Computed values

Zr2BrCl5 (Amm2) was studied in HSE06+D3(BJ), where its calculated largest eigenvalue gap in the neighborhood of the Fermi level equals 2.097 eV and its calculated E_gap (HOMO-LUMO) equals 1.109 eV. Within HSE06 hybrid DFT, oxygen-site nitrogen (3-fold site) in BaHfV2O8 (barium hafnium vanadium oxide) (P-3m1) (12.5% N-doped) is found to have a calculated largest eigenvalue gap in the neighborhood of the Fermi level of 1.769 eV, a calculated E_gap (HOMO-LUMO) of 1.241 eV, a total magnetic moment per cell of 1 Bohr magnetons and a maximum spin magnetic moment on a single atom of 0.561 Bohr magnetons. Within evGW@r2SCAN, SrAsH (R3m) is found to have a calculated largest eigenvalue gap in the neighborhood of the Fermi level of 1.771 eV and a calculated E_gap (HOMO-LUMO) of 1.771 eV. Within r2SCAN+D3(BJ), the neutral niobium vacancy in bismuth niobate (I4_1/a) (24 atoms per supercell) is found to have a calculated largest eigenvalue gap in the neighborhood of the Fermi level of 1.218 eV and a calculated E_gap (HOMO-LUMO) of 0.000 eV. As measured, undoped BiNbO4 (phase not stated) has a band gap of 2.6 eV. Within HSE06 hybrid DFT, the neutral sulfur vacancy (site 4 of 4) in ordered In0.75Ga0.25S (Pm) (32 atoms per supercell) is found to have a calculated largest eigenvalue gap in the neighborhood of the Fermi level of 1.069 eV and a calculated E_gap (HOMO-LUMO) of 1.069 eV. Within DD-PBE0, oxygen-site phosphorus (5-fold site) in LaO2 (lanthanum oxide) (C2/m) (substitution level 1/36) (remark: doubtful) is found to have a calculated largest eigenvalue gap in the neighborhood of the Fermi level of 2.270 eV. Bismuth-site arsenic in tetragonal zircon bismuth vanadate (substitution level 1/6) was studied in GGA-PBEsol, where its calculated largest eigenvalue gap in the neighborhood of the Fermi level equals 2.504 eV and its calculated E_gap (HOMO-LUMO) equals 2.504 eV. Within GW (G0W0 from PBE), In2Ga2AlN5 (I-4m2) is found to have a calculated largest eigenvalue gap in the neighborhood of the Fermi level of 1.312 eV and a calculated E_gap (HOMO-LUMO) of 1.312 eV. Sulfur-site selenium (next to 2 Cd and 2 Zn) in ordered Cd0.5Zn0.5S (I-4m2) (substitution level 1/16) was studied in HSE06 hybrid DFT, where its calculated largest eigenvalue gap in the neighborhood of the Fermi level equals 2.352 eV and its calculated E_gap (HOMO-LUMO) equals 2.352 eV. Within PBEsol0, a neutral O vacancy (next to 2 Fe and 2 Ti) in FeTi2O5 (Cmcm) (48-atom cell) (remark: doubtful) is found to have a calculated largest eigenvalue gap in the neighborhood of the Fermi level of 1.214 eV. Aluminum-site gold in B3 aluminum antimonide (substitution level 1/27) was studied in r2SCAN meta-GGA (remark: doubtful: the moment doesn't fit the electron count, so bands are partly filled on this k-mesh), where its calculated largest eigenvalue gap in the neighborhood of the Fermi level equals 1.055 eV and its calculated E_gap (HOMO-LUMO) equals 0.000 eV. As measured, undoped AlSb (zincblende, F-43m) has a band gap of 1.63 eV. The neutral phosphorus vacancy in filled skutterudite ThFe4P12 (34 atoms per supercell) was studied in HSE06 hybrid DFT, where its calculated largest eigenvalue gap in the neighborhood of the Fermi level equals 0.675 eV, its calculated E_gap (HOMO-LUMO) equals 0.675 eV, its total magnetic moment per cell equals 1 Bohr magnetons and its maximum spin magnetic moment on a single atom equals 0.443 Bohr magnetons. Tellurium-site bismuth (site 2 of 2) in CaAl2Te4 (calcium aluminum telluride) (Cccm) (substitution level 1/16) was studied in HISS (remark: doubtful), where its calculated largest eigenvalue gap in the neighborhood of the Fermi level equals 0.960 eV. Within HSE06 hybrid DFT, selenium-site antimony (next to 1 Hg and 3 Mg) in ordered Mg0.5Hg0.5Se (Pmn2_1) (substitution level 1/16) is found to have a calculated largest eigenvalue gap in the neighborhood of the Fermi level of 0.862 eV and a calculated E_gap (HOMO-LUMO) of 0.000 eV. Within HSE06 hybrid DFT, Ba3SrTa2O9 (barium strontium tantalum oxide) (P6_3/m) is found to have a calculated largest eigenvalue gap in the neighborhood of the Fermi level of 5.674 eV and a calculated E_gap (HOMO-LUMO) of 5.674 eV. Ag2GaBO4 (I-4) was studied in r2SCANh, where its calculated largest eigenvalue gap in the neighborhood of the Fermi level equals 1.743 eV and its calculated E_gap (HOMO-LUMO) equals 1.743 eV.